First-principles data

According to r2SCAN+rVV10, a shorted capacitor of polar (Pca21) HfO2 (001) between W(110) electrodes (8 cation planes thick, bcc W strained to fit the film, abrupt single-domain model, polarization counted from cubic fluorite, with 1/2 O added and 1/2 H added for each outermost cation at its top interface, polarized away from the top interface, at the interface that the polarization points toward) (remark: not checked against measurements) has an areal density of contacts from the film's O to the electrode's W of 8.9 per nm², a shortest length of contacts from the film's O to the electrode's W of 2.02 Å, a mean length of contacts from the film's O to the electrode's W of 2.10 Å, an areal density of contacts from the film's Hf to the electrode's W of 30.6 per nm², a shortest length of contacts from the film's Hf to the electrode's W of 2.82 Å and a mean length of contacts from the film's Hf to the electrode's W of 3.28 Å.